DFT results

crystal  space group  system  functional  density [g/cm³]  mean distance to the nearest neighbour [Å]
MgZn3S4  Pm  Pm ordering, 42% unlike pairs  PBEsol  3.611  2.332